Formula	Case	Functional	Remark	Fermi-level-independent charge state in the band gap of amorphous InGaZn₄O₇ [e]
interstitial In near the a-HfO₂/a-InGaZn₄O₇ interface	2.7 Å into the amorphous HfO2 from interface 1, bonded to 5 O at charge +3, bonded to 2 Hf + 3 O at charge +1	TASK	one site in one model; shallow levels aren't counted	3
interstitial Zn near the a-Al₂O₃/a-InGaZn₄O₇ interface	5.5 Å into the amorphous Al2O3 from interface 1, bonded to 4 O at charge +2	HSE06	one site in one model; shallow levels aren't counted; includes a wider rearrangement of the stack; the defect moves or rebonds away from this site	2